crystal, symmetry, method, average distance between Bi and its 6 nearest neighbours [Å]
Na₂Bi₂S₃Te, Cm, DFT (PBE), 2.935